Calculated properties

Cs3Ir4P4 [#139] was studied in r2SCAN+rVV10, where its formation energy from the elements equals -0.69 eV/atom.